First-principles data

According to r2SCAN+rVV10, a substrate-free HfO2 film with a thickness of 6 cation layers, cut parallel to the (100) plane of the polar Pca21 crystal (unpassivated film, lattice optimized in the film plane, pre-relaxation areas, c is the polar axis) (remark: this method missed its lab check; the film left that phase as it relaxed, and what it became depends on the search) has a bulk-referenced out-of-plane strain between cation planes 1 and 2 (labeled from the surface, two-face average) of -6.7 %, a bulk-referenced out-of-plane strain between cation planes 2 and 3 (labeled from the surface, two-face average) of 4.4 % and a bulk-referenced out-of-plane strain between cation planes 3 and 4 (labeled from the surface, two-face average) of -7.1 %.

At the r²SCAN level, Al migration by the vacancy mechanism in MoC (space group P-6m2) (on C's site, paired with a vacancy of C) shows a net Bader charge of the Al atom in the transition state of 1.73 e, an Al magnetic moment at the saddle point of 0.0 μ_B, a relaxation volume at the saddle point of 12.8 Å^3, a shortest Al-Mo interatomic distance at the saddle point of 2.33 angstrom and a shortest Al-C interatomic distance at the saddle point of 2.83 angstrom.

According to r2SCAN+rVV10, the reaction aniline → NHPh* + H* (by N-H scission, opening one of the surface's Si-O bonds) on dehydrated a-SiO2 (1.4 free OH nm⁻², strained and exposed Si) (surface cell area 1.45 nm²) (remark: one patch of a glass that a learned potential made; the slab has a lower form) has a dTS(H–O) of the bond formed in the reaction of 1.49 angstrom, a dTS(N–Si) of the bond formed in the reaction of 1.84 angstrom, a N–H separation at the saddle point for the bond that breaks of 1.10 angstrom, an O–Si separation at the saddle point for the bond that breaks of 2.35 angstrom, a lower bound for the imaginary normal-mode frequency of the first-order saddle point of 225 cm-1 and a zero-point energy difference between the transition state and the separated reactants of 0.02 eV.

According to r²SCAN, Si on Ga's site next to a vacancy of O in InGaZnO4 (space group P2/m) (Ga and Zn ordered in rows, charge +1, C1 but nearly Cs symmetry, local vibrational mode: the 2nd highest of 4, mainly a stretch of O-Si) (remark: its lab check passed, but had no case like this) has a harmonic wavenumber of 877 cm-1, a harmonic vibrational frequency with silicon-30 substituted for the defect's silicon-28 atom of 867 cm-1 and a ¹⁸O-labelled mode wavenumber in the harmonic approximation (label replacing one ¹⁶O at 1.64 Å from the Si of the defect) of 850 cm-1.